DFT (r2SCAN) predicts that AuAg2Sr5 (I4/mcm, No. 140) has a field gradient Vzz (Au) of -14.3 ×10²¹ V/m², a field gradient's asymmetry (Au) of 0.00, a quadrupole coupling size (Au) of 189 MHz and a highest NQR line (Au) of 94.5 MHz.
DFT (r2SCAN) predicts that Au2Pd3Ca (P6/mmm, No. 191) has a field gradient Vzz (Au) of -23.7 ×10²¹ V/m², a field gradient's asymmetry (Au) of 0.00, a quadrupole coupling size (Au) of 313 MHz and a highest NQR line (Au) of 156 MHz.
DFT (r2SCAN) predicts that Zn9Au2Ag3 (C2/m, No. 12) has a field gradient Vzz (Au) of 14.3 ×10²¹ V/m², a field gradient's asymmetry (Au) of 0.04, a quadrupole coupling size (Au) of 189 MHz and a highest NQR line (Au) of 94.8 MHz.
DFT (r2SCAN) predicts that AuY2S (Cmcm, No. 63) has a field gradient Vzz (Au) of -33.3 ×10²¹ V/m², a field gradient's asymmetry (Au) of 0.24, a quadrupole coupling size (Au) of 440 MHz and a highest NQR line (Au) of 222 MHz.
DFT (r2SCAN) gives Bi2Pd2HfMg (I-42d, No. 122) a field gradient Vzz (Hf) of -1.63 ×10²¹ V/m².
DFT (r2SCAN) gives AlIr2TaSr (I-4m2, No. 119) a field gradient Vzz (Ir) of -21.9 ×10²¹ V/m², a field gradient's asymmetry (Ir) of 0.70, a quadrupole coupling size (Ir) of 431 MHz and a highest NQR line (Ir) of 233 MHz.
DFT (r2SCAN) predicts that Os2BaP2 (I4/mmm, No. 139) has a field gradient Vzz (Os) of 24.8 ×10²¹ V/m² and a field gradient's asymmetry (Os) of 0.00.
r2SCAN+rVV10 predicts that HgTlSbCl6 (P-31c, No. 163) has a field gradient Vzz (Hg) of 0.46 ×10²¹ V/m², a field gradient's asymmetry (Hg) of 0.00, a quadrupole coupling size (Hg) of 4.33 MHz and a highest NQR line (Hg) of 2.16 MHz.
DFT (r2SCAN) predicts that ZnAuPtPd (P4mm, No. 99) has a field gradient Vzz (Pt) of 5.79 ×10²¹ V/m² and a field gradient's asymmetry (Pt) of 0.00.
DFT (r2SCAN) predicts that PdIrLa2P2 (P-6m2, No. 187) has a field gradient Vzz (Ir) of 36.2 ×10²¹ V/m² and a field gradient's asymmetry (Ir) of 0.00.
DFT (r2SCAN) predicts that Mg4AuSn (R-3m) has a field gradient Vzz (Au) of -4.41 ×10²¹ V/m², a field gradient's asymmetry (Au) of 0.00, a quadrupole coupling size (Au) of 58.3 MHz and a highest NQR line (Au) of 29.1 MHz.
DFT (r2SCAN) predicts that IrNa2F6 (P4_2/mnm, No. 136) has a field gradient Vzz (Ir) of -42.9 ×10²¹ V/m² and a field gradient's asymmetry (Ir) of 0.13.
DFT (r2SCAN) predicts that Mg3Au2Zn7 (R-3m) has a field gradient Vzz (Au) of -6.69 ×10²¹ V/m², a field gradient's asymmetry (Au) of 0.00, a quadrupole coupling size (Au) of 88.5 MHz and a highest NQR line (Au) of 44.3 MHz.
DFT (r2SCAN) gives PtIr3Sr2Sb4 (P-4m2, No. 115) a field gradient Vzz (Pt) of 7.11 ×10²¹ V/m² and a field gradient's asymmetry (Pt) of 0.00.
r2SCAN+rVV10 predicts that HgBiRbCl6 (P-31c, No. 163) has a field gradient Vzz (Hg) of -0.107 ×10²¹ V/m², a field gradient's asymmetry (Hg) of 0.00, a quadrupole coupling size (Hg) of 0.998 MHz and a highest NQR line (Hg) of 0.499 MHz.
DFT (r2SCAN) gives Zn5Pt (C2/m, No. 12) a field gradient Vzz (Pt) of 2.17 ×10²¹ V/m² and a field gradient's asymmetry (Pt) of 0.62.